Calculated properties

According to r²SCAN, an O atom (neighbours Ga at 1.87 Å (which has 4 O), Ga at 1.90 Å (4 O), In at 2.13 Å (5 O); 2.42 Å from the defect) at an O vacancy (charge +2; the missing O was bonded to 3 In and 1 Ga; nearest metals In at 2.2 Å, Ga at 2.4 Å, In at 2.4 Å, In at 2.6 Å and Ga at 3.4 Å) in amorphous-phase InGaZnO<sub>4</sub> (remark: such values missed their lab check; a learned potential made the glass) has a ¹⁷O quadrupole coupling C_Q (eQV_zz/h) of 6.93 MHz and an EFG asymmetry parameter η of 0.19.